First-principles data

In the lab, AlSb (F-43m) shows a density of 4.279 g/cm³ (zincblende) and a cohesive energy of 160 kcal/mol, or 3.47 eV per atom. Calculations on cubic aluminium antimonide with DFT (r2SCAN) yield a density of 4.19 g/cm³, an energy above competing phases of -270 meV/atom and a cohesive energy of 3.34 eV/atom. With DFT (PBEsol), we obtain for Ca1 Nb2 Tc3 [#123] a formation energy of 0.06 eV/atom. Calculations on Al3 As2 Cu1 Se2 [#115] with DFT (r2SCAN) yield a density of 4.22 g/cm³, an energy above competing phases of 10 meV/atom and a cohesive energy of 3.86 eV/atom. Calculations on FeSi-type cobalt monosilicide with DFT (r2SCAN) (remark: only rough, in a semimetal) yield a ratio of the second-greatest to the greatest of the three principal plasma energies of 1. With DD-r2SCANH with spin-orbit coupling, we obtain for Ta2SbS10 [P21212] a calculated band gap of 1.88 eV. Calculations on C1 Ce2 O1 [#141] with DFT (r2SCAN) yield a shear modulus of 71 GPa and a Young's modulus of 174 GPa. With DFT (r2SCAN), we obtain for Al3 Ni1 Zr2 [#166] a formation energy of -0.63 eV/atom. Calculations on Br4 Cu1 Mn1 [#82] with DFT (r2SCAN) yield a density of 3.84 g/cm³, an energy above competing phases of 64 meV/atom and a cohesive energy of 2.85 eV/atom.